We ran r²SCAN on Au4 Cu3 Pd1 Sn4 (C2/m, monoclinic) and found that its density of states within about 0.4 eV of the Fermi level is 0.329 states/eV per atom.

When Hf1 Ni2 Si2 (I4/mmm, tetragonal) is calculated with PBE, the density of states within about 0.4 eV of the Fermi level is 0.523 states/eV per atom.

When Zr substituting for Hf in Ti3HfCN3 (R3m) (1 in 4) is calculated with PBEsol, the density of states within about 0.4 eV of the Fermi level is 0.342 states/eV per atom.

When a C dopant on a N site (next to 1 Nb and 3 Ti) in N2 Nb1 Ti1 (P3m1, trigonal) (12.5% C) is calculated with PBEsol, the density of states within about 0.4 eV of the Fermi level is 0.642 states/eV per atom.

We ran PW91 on Cd1 Mg1 (P3m1, trigonal) and found that its density of states within about 0.4 eV of the Fermi level is 0.383 states/eV per atom.

We ran PBEsol on Hf2 N3 Ti1 (Immm, orthorhombic) and found that its density of states within about 0.4 eV of the Fermi level is 0.378 states/eV per atom.

We ran LDA+SOC on Li1 Sn1 Sr1 (P6₃/mmc, hexagonal) and found that its density of states within about 0.4 eV of the Fermi level is 0.228 states/eV per atom.

We ran PBE on Pd substituting for Ni (site 2 of 5) in Pt3Ni5Si8 (Pm) (10% Pd) and found that its density of states within about 0.4 eV of the Fermi level is 0.301 states/eV per atom.